With hybrid DFT (HSE06), we obtain for aluminium oxide [Pbcn] a theoretical bandgap of 7.50 eV. Measurements on Al2O3 (phase not stated) find a band gap of 9.0 eV (approximate). Calculations on RbAgPtS3 [P21/m] with DFT (r2SCAN) yield a net magnetization of 0.00 μB/atom. With r2SCAN+rVV10, we obtain for Ge₂HoLiTe₄ [Cmmm] (remark: 4f levels left out) a theoretical bandgap of 0.58 eV. Calculations on ReW₃Zr₂ [Pmma] with DFT (r2SCAN) yield a B_0 of 234 GPa. With DFT (r2SCAN), we obtain for Ac₁₁Cr₄N₂₀Th [P4] a volume of 16.2 Å³/atom. Calculations on FeB-type TiSi [Pnma] with r2SCAN with the RPA's correction yield a RPA-corrected average energy of a set of vacancies of 2.21 eV. Calculations on the (111) facet of PPtRh [F4̄3m] with DFT (r2SCAN) yield a γ_surf of 1.04 J m-2. With r2SCAN+rVV10, we obtain for Cl₇Cs₃Sn₂ [I4/mmm] a Wulff shape elongation of 1.22, a flatness of the Wulff polyhedron of 1, a fractional area of the dominant set of symmetry-equivalent faces on the Wulff polyhedron of 41 %, an area-averaged γ of the equilibrium crystal shape (ECS) of 0.14 J m-2, a formation energy of a 5 nm nanoparticle of -1.753 eV atom⁻¹ and an area fraction of {001} facets in the Wulff shape of 28 %. With DFT (r2SCAN), we obtain for the (010) facet of Be₃MgS₆Zn₂ [Pna2₁] an ionization potential of 6.71 eV. With DFT (r2SCAN), we obtain for Zr2Fe2GeSi [Pmma] a volume of 16.0 Å³/atom. Calculations on La2Mn3O9 [C2/m] with DFT (r2SCAN) yield a net magnetization of 0.00 μB/atom. Calculations on O₄PoTe [Pca2₁] (carriers: electrons) with hybrid DFT (HSE06) yield a min[E_CB2(k) − E_CB1(k)] for k near the CBM (HSE06, up to 5 eV) of 0.47 eV.